Sc2Ru3Sn (Cmmm); HSE06; computed band-gap energy: 0.00 eV
Ga2SeS2 (Cm, No. 8); optB88-vdW; computed band-gap energy: 0.68 eV
Sr2NbO4 (I4/mmm), at 10 GPa; PBEsol+DMFT; computed band-gap energy: 0.00 eV
AgCuSc2Se4 (I-4, No. 82), at a pressure of 4 GPa; r2SCAN; computed band-gap energy: 1.45 eV
Pd2AgSn (Fm-3m, No. 225); HSE06; computed band-gap energy: 0.00 eV
LiCdPO4 (I-4, No. 82); GW (G₀W₀@r2SCAN); computed band-gap energy: 6.03 eV
LaNiCuSi (P6_3mc, No. 186); HSE06; computed band-gap energy: 0.00 eV
Be2SnZn2Te5 (Imm2, No. 44); HSE06; computed band-gap energy: 1.11 eV
SrTlSCl (R3m, No. 160); sX-LDA; computed band-gap energy: 3.04 eV
AuAg2Sn2Sb (R-3m, No. 166); r2SCAN+SOC; computed band-gap energy: 0.00 eV
TaTiMoP3 (R3, No. 146); r2SCAN; computed band-gap energy: 0.00 eV
YScAl2N4 (P4/mmm, No. 123); RS-DDH; computed band-gap energy: 1.68 eV
MgAl2O4 spinel, under uniaxial strain of -0.8% in the [110] direction; HSE06; computed band-gap energy: 7.22 eV
Ti3Fe3Ir3In2Ga (Imm2, No. 44); HSE06; computed band-gap energy: 1.13 eV
PbCdSn2Se4 (C2/m, No. 12); HSE06; computed band-gap energy: 0.65 eV
TaCo3Al2 (P4/mmm); r2SCAN+rVV10; computed band-gap energy: 0.00 eV